Compound, Symmetry, Theory, Result
(110)-oriented cubic PdIn surface, #198, GGA-PBEsol, work function 4.39 eV
triclinic Au5SbS4, #2, r2SCAN+rVV10, energy of formation -0.08 eV/atom